At the r2SCAN meta-GGA level, LaAgZnAl (F4̄3m) shows a mean Bader charge (La) of 1.33 e, a mean Bader charge (Ag) of -0.86 e, a mean Bader charge (Zn) of -0.55 e and a mean Bader charge (Al) of 0.08 e.
At the r2SCAN+rVV10 level, C₁₄Cl₁₀ (P1̄) shows a mean Bader charge (C) of 0.12 e and a mean Bader charge (Cl) of -0.17 e.
According to r2SCAN+U, U2Np3O10 (P-1) has a mean Bader charge (U) of 2.64 e, a mean Bader charge (Np) of 2.56 e and a mean Bader charge (O) of -1.30 e.
At the r2SCAN meta-GGA level, Ca3Pd3Tl2Pb (Amm2) shows a mean Bader charge (Ca) of 1.39 e, a mean Bader charge (Pd) of -1.03 e, a mean Bader charge (Tl) of -0.37 e and a mean Bader charge (Pb) of -0.33 e.
At the r2SCAN meta-GGA level, Hf₄CoN₂ (Cmcm) shows a mean Bader charge (Hf) of 1.52 e, a mean Bader charge (Co) of -2.13 e and a mean Bader charge (N) of -1.98 e.
According to r2SCAN+U, 2H-barium manganite (P6₃/mmc) has a mean Bader charge (Ba) of 1.65 e, a mean Bader charge (Mn) of 1.90 e and a mean Bader charge (O) of -1.18 e.
According to r2SCAN+rVV10, La4BiSb2Te (P2/m) has a mean Bader charge (La) of 1.57 e, a mean Bader charge (Bi) of -1.57 e, a mean Bader charge (Sb) of -1.67 e and a mean Bader charge (Te) of -1.37 e.
At the r2SCAN meta-GGA level, Nb₄Fe₅Zn (P4/mmm) shows a mean Bader charge (Nb) of 0.79 e, a mean Bader charge (Fe) of -0.61 e and a mean Bader charge (Zn) of -0.15 e.
According to r2SCAN+rVV10, Ba₈Rh₃Pt (R3̄m) has a mean Bader charge (Ba) of 0.86 e, a mean Bader charge (Rh) of -1.73 e and a mean Bader charge (Pt) of -1.66 e.
At the r2SCAN meta-GGA level, La₂Pd₄AgAl₃ (P4̄m2) shows a mean Bader charge (La) of 1.60 e, a mean Bader charge (Pd) of -1.71 e, a mean Bader charge (Ag) of -0.36 e and a mean Bader charge (Al) of 1.34 e.
At the r2SCAN meta-GGA level, Ti2Te2S (P21/m) shows a mean Bader charge (Ti) of 1.50 e, a mean Bader charge (Te) of -0.87 e and a mean Bader charge (S) of -1.26 e.
At the r2SCAN meta-GGA level, Ba₂CaCrN₄ (Pmmn) shows a mean Bader charge (Ba) of 1.40 e, a mean Bader charge (Ca) of 1.45 e, a mean Bader charge (Cr) of 1.78 e and a mean Bader charge (N) of -1.51 e.
At the r2SCAN+U level, ScV2O6 (Cm) shows a mean Bader charge (Sc) of 2.18 e, a mean Bader charge (V) of 2.25 e and a mean Bader charge (O) of -1.11 e.
According to r2SCAN+rVV10, KLaCdBr₆ (P3̄1c) has a mean Bader charge (K) of 0.86 e, a mean Bader charge (La) of 2.03 e, a mean Bader charge (Cd) of 1.11 e and a mean Bader charge (Br) of -0.67 e.
At the r2SCAN meta-GGA level, Y₃Zr₃IrTe₂ (P6̄2m) shows a mean Bader charge (Y) of 1.40 e, a mean Bader charge (Zr) of 0.80 e, a mean Bader charge (Ir) of -3.09 e and a mean Bader charge (Te) of -1.76 e.
According to r2SCAN meta-GGA, Pt2RhSb (P4/mmm) has a mean Bader charge (Pt) of -0.43 e, a mean Bader charge (Rh) of -0.11 e and a mean Bader charge (Sb) of 0.97 e.
At the r2SCAN meta-GGA level, ThNi₂Si₂ (I4/mmm) shows a mean Bader charge (Th) of 1.83 e, a mean Bader charge (Ni) of -0.57 e and a mean Bader charge (Si) of -0.34 e.
At the r2SCAN+rVV10 level, Na₆SrCl₈ (Fm3̄m) shows a mean Bader charge (Na) of 0.88 e, a mean Bader charge (Sr) of 1.58 e and a mean Bader charge (Cl) of -0.86 e.
At the r2SCAN+rVV10 level, copper antimony disulfide (P1̄) shows a mean Bader charge (Cu) of 0.50 e, a mean Bader charge (Sb) of 1.21 e and a mean Bader charge (S) of -0.85 e.
At the r2SCAN meta-GGA level, Ti₄Mo₂Si₅ (Ibam) shows a mean Bader charge (Ti) of 1.22 e, a mean Bader charge (Mo) of 0.03 e and a mean Bader charge (Si) of -0.99 e.
According to r2SCAN meta-GGA, Sc₂Zn₃Sn₃ (Pmmm) has a mean Bader charge (Sc) of 1.41 e, a mean Bader charge (Zn) of -0.29 e and a mean Bader charge (Sn) of -0.65 e.
According to r2SCAN+U, CsHg₂Np₃Cl₁₂ (C2/m) has a mean Bader charge (Cs) of 0.87 e, a mean Bader charge (Hg) of 0.27 e, a mean Bader charge (Np) of 2.21 e and a mean Bader charge (Cl) of -0.67 e.
At the r2SCAN meta-GGA level, Ir3Ge7-type molybdenum antimonide shows a mean Bader charge (Mo) of 0.32 e and a mean Bader charge (Sb) of -0.14 e.
According to r2SCAN meta-GGA, BaPt3Al2 (P6/mmm) has a mean Bader charge (Ba) of 1.29 e, a mean Bader charge (Pt) of -1.72 e and a mean Bader charge (Al) of 1.93 e.
At the r2SCAN meta-GGA level, Ag₅BiS₅ (C2/m) shows a mean Bader charge (Ag) of 0.47 e, a mean Bader charge (Bi) of 1.41 e and a mean Bader charge (S) of -0.76 e.
According to r2SCAN+rVV10, C11H13ClF3N3O4S3 (Cc) has a mean Bader charge (F) of -0.68 e.
At the r2SCAN meta-GGA level, Sc₂RhAl (P4/mmm) shows a mean Bader charge (Sc) of 1.47 e, a mean Bader charge (Rh) of -1.85 e and a mean Bader charge (Al) of -1.08 e.
At the r2SCAN meta-GGA level, YRhAg₂ (P4/mmm) shows a mean Bader charge (Y) of 1.68 e, a mean Bader charge (Rh) of -0.89 e and a mean Bader charge (Ag) of -0.39 e.
At the r2SCAN meta-GGA level, La₃Au₂ (P4/mbm) shows a mean Bader charge (La) of 1.10 e and a mean Bader charge (Au) of -1.64 e.
According to r2SCAN+U, Cs₃V₄O₈(TeO₃)₂Cl (Pnnm) has a mean Bader charge (Cs) of 0.91 e, a mean Bader charge (V) of 2.20 e, a mean Bader charge (Te) of 2.36 e, a mean Bader charge (Cl) of -0.79 e and a mean Bader charge (O) of -1.10 e.
According to r2SCAN meta-GGA, ordered V₂In₀.₅Ga₀.₅C (P6̄m2) has a mean Bader charge (V) of 1.21 e, a mean Bader charge (In) of -0.52 e, a mean Bader charge (Ga) of -0.66 e and a mean Bader charge (C) of -1.83 e.
According to r2SCAN meta-GGA, Mg₂Ir₃Al₉ (Cmcm) has a mean Bader charge (Mg) of 1.64 e, a mean Bader charge (Ir) of -5.32 e and a mean Bader charge (Al) of 1.41 e.